DFT results

Within rev-vdW-DF2, SiH3 adsorbed on Si-terminated MnP-type RhSi(011) (axes b < a < c) precovered with 4.4 PF3 per nm² (A = 1.58 nm²) is found to have a shortest adsorbate-to-substrate Si–Rh bond distance of 2.32 Å, a shortest Si(adsorbate)–Si(surface) bond length of 2.64 Å, a shortest adsorbate-to-substrate H–Si bond distance of 1.69 Å and a largest Si-H bond length inside the adsorbate of 1.68 Å.